crystal, symmetry, functional, remark, ΔE_mix vs. Cm W2SnS5Te and Cm W2SnSe5Te [meV/atom]
W2SnSeS4Te, #8, DFT (LDA), doubtful: it includes the strain energy of another functional's geometry, 14.76